Calculated properties

crystal, system, theory, mean nearest-neighbor separation [angstrom], film thickness measured between the outermost atomic centers [angstrom], minimum atomic pair distance r_min [angstrom]
zinc-blende mercury(II) selenide, "(110) surface, 10.9 Å thick film", PBEsol, 2.615, 9.069, 2.596